Calculated properties

Crystal	Symmetry	Case	Functional	Calculated band gap [eV]
HfGeSi2O8	Imm2	+1% biaxial strain in the (001) plane	GLLB-SC	5.05